Calculated properties

formula; space group; system; method; remark; result
alpha-alumina; R-3c, No. 167; (Si_Al–N_O) defect complex, q = 0, point group C1; HSE06 at r²SCAN's lattice; -; Si-N bond distance at the defect site 1.725 angstrom
Si(100)(2×1) with 0.5 ML NH2 and 0.5 ML H paired on each dimer, with NH2 confined to one side of the row; -; "surface Si atom (bonded to N and 3 Si; 1.7 Å below the surface's top heavy atom; one of 4 alike)"; r²SCAN+rVV10; -; "bond length d(Si-N) 1.74 angstrom; shortest Si–Si bond length 2.36 angstrom; longest Si–Si bond length 2.42 angstrom"
non-crystalline HfO2 carrying 6.7 fluorine atoms per nm² of surface; -; Si atom (bonded to N and 3 C) of intact adsorbed SiMe3(NMe2), θ = 0.84 nm⁻²; r²SCAN+rVV10; "one small patch, and a learned potential made the glass; the surface is metastable, as it has a lower form"; "bond length d(Si-N) 1.82 angstrom; d_min(Si–C) 1.86 angstrom; maximum bond distance r_max(Si–C) 1.87 angstrom; vertical offset Δz from the highest non-H atom of the pre-adsorption surface 0.1 angstrom"
clean RuAl(110) surface; -; "Si atom (in C5H16NSi2; bonded to N and 3 C) of reacted SiMe3(NHSiMe3) (split into C5H16NSi2 (on Ru) and CH3 (on Ru)), θ = 1.00 nm⁻²"; r²SCAN+rVV10; other products may be lower; "bond length d(Si-N) 1.78 angstrom; bond length d(Si-C) 1.87 angstrom; vertical offset Δz from the highest non-H atom of the pre-adsorption surface 3.5 angstrom"
gaseous tetrakis(dimethylamino)silane (Si(NMe2)4); -; Si atom (bonded to 4 N), isolated molecule; r²SCAN+rVV10; -; bond length d(Si-N) 1.72 angstrom
Ir(111), with a quarter layer of O in fcc hollows (2×2); -; Si atom (bonded to 3 N and H) of intact adsorbed SiH(NMe2)3, coverage 0.98 per nm²; r²SCAN+rVV10; at best metastable, as a reacted form is lower; "bond length d(Si-N) 1.69 angstrom; bond length d(Si-H) 1.69 angstrom; vertical offset Δz from the highest non-H atom of the pre-adsorption surface 2.2 angstrom"
clean Ru(0001); -; "Si atom (bonded to N and 3 C; one of 2 alike) of intact adsorbed SiMe3(NHSiMe3), θ = 0.99 nm⁻²"; r²SCAN+rVV10; at best metastable, as a reacted form is lower; "bond length d(Si-N) 1.74 angstrom; d_min(Si–C) 1.87 angstrom; maximum bond distance r_max(Si–C) 1.88 angstrom; vertical offset Δz from the highest non-H atom of the pre-adsorption surface 4.0 angstrom"
c-boron nitride; -; (V_B–Si_B) defect complex, charge state -1, Cs symmetry; RPBE at r²SCAN's lattice; -; minimum Si-N bond distance at the defect site 1.621 angstrom
gaseous bis(dimethylamino)dimethylsilane (SiMe2(NMe2)2); -; Si atom (bonded to 2 N and 2 C), isolated, in vacuum; r²SCAN+rVV10; -; "bond length d(Si-N) 1.72 angstrom; bond length d(Si-C) 1.87 angstrom"
(101) surface of α-cristobalite SiO2 with a single-silanol density of 4.9 nm⁻²; -; "Si atom (in C6H16NSi; bonded to N and 2 C, and to O of the surface) of the adsorbed product of the step O-H* + SiMe3(NEt2) → O-SiMe2(NEt2)* + CH4, θ = 0.61 nm⁻²"; r²SCAN+rVV10; the product may have lower forms; "bond length d(Si-N) 1.77 angstrom; d_min(Si–C) 1.85 angstrom; maximum bond distance r_max(Si–C) 1.86 angstrom; adsorbate–surface Si–O bond length 1.64 angstrom; vertical offset Δz from the highest non-H atom of the pre-adsorption surface 1.6 angstrom"
wurtzite aluminum nitride; -; (V_Al–Si_Al) defect complex, q = -1, point group C1; HSE06 at r²SCAN's lattice; -; minimum Si-N bond distance at the defect site 1.683 angstrom